When RhNiAl2 [Cmmm] is calculated with DFT (r2SCAN), the bulk modulus is 193 GPa.
When monoclinic Na3LiCl2I2 [#5] is calculated with DFT-PBEsol, the bulk modulus is 15 GPa.
We ran DFT-PBEsol on tetragonal Ni6Ga4MgAl [#139] and found that its bulk modulus is 156 GPa.
When monoclinic Cd2Zn2TeS3 [#8] is calculated with DFT-PBEsol, the bulk modulus is 61 GPa.
We ran PET-MAD-S 1.6 (machine-learned potential) on tetragonal Mg2CdZn2Te5 [#119] and found that its bulk modulus is 40 GPa.
When tetragonal YZrN2 [#123] is calculated with DFT-PBEsol, the bulk modulus is 218 GPa.
When orthorhombic WRu2Ir [#63] is calculated with DFT-PBEsol, the bulk modulus is 359 GPa.
We ran PET-OMat-S (machine-learned potential) on monoclinic Mg3Zn2S2SeTe2 [#8] and found that its bulk modulus is 45 GPa.
We ran DFT-PBEsol on rhombohedral Cd3BeS2Te2 [#160] and found that its bulk modulus is 53 GPa.
When In2GaAl3P6 [P-4m2] is calculated with PET-OMAD-S+D3(BJ) (machine-learned potential), the bulk modulus is 81 GPa.
When tetragonal Y2PtCu [#123] is calculated with PET-MAD-S 1.6 (machine-learned potential), the bulk modulus is 86 GPa.
We ran MACE-MPA-0 (machine-learned potential) on tetragonal V2MoCu [#123] and found that its bulk modulus is 183 GPa.
When tetragonal HfTaNbAu [#139] is calculated with hybrid DFT (HSE06), the bulk modulus is 170 GPa.
We ran MACE-MPA-0 (machine-learned potential) on Mg2PdAuAl [C2/c] and found that its bulk modulus is 81 GPa.
We ran SevenNet-0 (machine-learned potential) on CsKAs2O4 [C2] and found that its bulk modulus is 26 GPa.
When tetragonal Y3NiAg2 [#123] is calculated with DFT (r2SCAN), the bulk modulus is 77 GPa.
When Sr3Ga2Se6 [I4/mmm] is calculated with DFT-PBEsol, the bulk modulus is 47 GPa.
When cubic HfNb3C4 [#221] is calculated with DFT-PBEsol, the bulk modulus is 304 GPa.
When orthorhombic Ge3Pb2C3 [#42] is calculated with DFT-PBEsol, the bulk modulus is 101 GPa.
When orthorhombic ZrCu2SiGe [#63] is calculated with DFT-PBEsol (remark: doubtful: it relaxed to a cell whose proportions differ from the given one's by over 8%), the bulk modulus is 148 GPa.
We ran PET-MAD-S 1.6 (machine-learned potential) on orthorhombic ZrW2Si6 [#21] and found that its bulk modulus is 176 GPa.
We ran MACE-MPA-0+D3(BJ) (machine-learned potential) on rhombohedral Sr3Lu4O9 [#155] and found that its bulk modulus is 122 GPa.
When SrSiN2 [I-42d] is calculated with DFT-PBEsol, the bulk modulus is 139 GPa.
When CuMg2AlTe4 [I-42m] is calculated with DFT-PBEsol, the bulk modulus is 45 GPa.